DFT (PBEsol) run on orthorhombic CaLaRh2P2 [No. 44], compare: mixture finished: GGA-PBEsol atomic volume = 19.33 Å^3/atom, formation energy calculated with the PBEsol functional = -1.144 eV atom⁻¹